Calculated properties

Na₂MgBrClI₂ [#71] / PBEsol (remark: without LO-TO splitting) / top zone-centre optical mode 351 cm-1
gold germanide Au₇Ge [#225] / PBEsol (remark: without LO-TO splitting) / top zone-centre optical mode 151 cm-1